{"formula": "unsupported 6-cation-layer HfO2 (001) slab cleaved from the tetragonal P42/nmc phase", "case": "planes indexed using lattice constants 3.6, 3.6, 5.2 Å, after adsorption of 2 H2O on each face of the 25 Å² cell", "xc": "r2SCAN+rVV10", "remark": "not checked against measurements; the film left that phase as it relaxed, and what it became depends on the search", "average metal–oxygen bond distance for surface O bonded to 2 cations [Å]": 2.03, "Bader partial charge averaged over surface oxygen atoms bridging 2 cations [e]": -1.28, "average metal–oxygen bond distance for surface O bonded to 3 cations [Å]": 2.07, "Bader partial charge averaged over surface oxygen atoms bridging 3 cations [e]": -1.30, "avg. M–OH bond length (surface OH, bound to 2 cations) [Å]": 2.16, "average q_Bader of surface OH bound to 2 cations [e]": -0.69}
{"formula": "unsupported 2-cation-layer ZrO2 (001) slab cleaved from the tetragonal P42/nmc phase", "case": "planes indexed using lattice constants 3.6, 3.6, 5.2 Å, after adsorption of 2 H2O on each face of the 26 Å² cell", "xc": "r2SCAN+rVV10", "remark": "not checked against measurements; it may have no barrier to the lower form; sensitive to the arrangement of H; only metastable", "mean d(M–O_2c) on the lower-E_vac face [Å]": 2.06, "average Bader charge of 2-fold cation-coordinated oxygen at the lower-vacuum-level surface [e]": -1.29, "mean d(M–O_4c) on the lower-E_vac face [Å]": 2.21, "average Bader charge of 4-fold cation-coordinated oxygen at the lower-vacuum-level surface [e]": -1.34, "avg. bond length of OH bound to 2 cations (lower-E_vac face) [Å]": 2.25, "mean Bader charge on OH coordinated to 2 cations on the lower-vacuum-level side [e]": -0.70}